otherwise clean GaAs(111)A-2×2, reaction C2H5* → H* + C2H4(g) (β-hydride elimination; the group's β H atom goes to a surface Ga atom that is two bonds from its site) at two bonded surface atoms (Ga-C2H5 and bare As), 1.66 nm² simulation cell by rev-vdW-DF2//r²SCAN+rVV10 (remark: not checked against measurements) => net reaction energy to the desorbed, separated products 1.38 eV, ΔE$_{rxn}$ (adsorbed products, before desorption) 1.04 eV, desorption energy of the gaseous product 0.34 eV
W (110), bare, reaction HfI4 → HfI4* (between the inhibitors) at a full inhibitor layer of bis(dimethylamino)dimethylsilane (bound by SiMe2(NMe2)2 → SiC4H12N* + C2H6N*; 1.3 per nm²), 1.48 nm² periodic slab model by optB88-vdW//r²SCAN+rVV10 (remark: not checked against measurements; the inhibitors move aside, over an unknown barrier) => E(adsorbed products) − E(separated reactants) -1.06 eV
the reaction CHCHO* + O* → CHCO* + OH* on Rh(211) by optB88-vdW//rev-vdW-DF2 (remark: not checked against measurements) => energy change of the surface reaction, each species adsorbed on its own -0.59 eV
Al(CH3)Cl2* → AlCl2* + CH3* on Ru(0001) by optB88-vdW//rev-vdW-DF2 (remark: this method puts whole depositions too far uphill; a bond is so stretched that an adsorbate may be little more than its pieces) => energy change of the surface reaction, each species adsorbed on its own 0.02 eV
Mo(110) with 3.6 I/nm² on the terrace, etch step *MoI + *I → MoI2(g) (the Mo is an adatom, and takes I from the terrace), in-plane supercell area: 1.12 nm2 by rev-vdW-DF2//r²SCAN+rVV10 (remark: not checked against measurements; other bonds change too; the open-shell product is less sure) => energy change of reaction through to fully separated products 6.48 eV, product desorption energy 6.47 eV, negative of the adsorption energy of the gaseous product in its most stable adsorbed form found 6.64 eV
non-crystalline SiBCN with 8 atom % H (represented by Si$_{28}$B$_{24}$N$_{54}$C$_{8}$H$_{10}$), reaction B-N + HF → B-F + H-N of one molecule with one B-N bond, at one 1.44 Å bond picked for a low transition state, with the attacked B bonded to 3 N, and the leaving N to 1 H, 1 B and 1 Si at angles of 116° and 118° to the bond by PBE0-D3(BJ) on r²SCAN+rVV10 geometries (remark: the same calculation in r2SCAN+rVV10 missed its lab check on reaction energies; the glass is a bond-switching model; this glass's gap and easiest reactions may be those of defects; the attacked bond doesn't fully break) => energy change on reaction, starting from the free gas and the gas-free glass (negative when favoured) -0.95 eV
OH-terminated amorphous Ta$_{2}$O$_{5}$ (4.7 OH nm⁻²), reaction O-H* + RuCp2 → O-Ru(C5H5)* + CpH (RuCp2 = bis(cyclopentadienyl)ruthenium), 1.27 nm² periodic slab model by HSE06-D3(BJ)//r²SCAN+rVV10 (remark: not checked against measurements; one patch of a glass that a learned potential made; the slab has a lower form) => E(adsorbed products) − E(separated reactants) -0.12 eV, overall reaction energy, separated reactants to separated products 1.21 eV, desorption energy of the gaseous by-product 1.33 eV
the reaction Al(C2H5)2* + CuI* → Al(C2H5)2I* + Cu* on Al-terminated θ-CuAl2(001) by r²SCAN+rVV10//rev-vdW-DF2 (remark: this method puts whole depositions too far uphill; the surface itself rearranges) => energy change of the surface reaction, each species adsorbed on its own -0.01 eV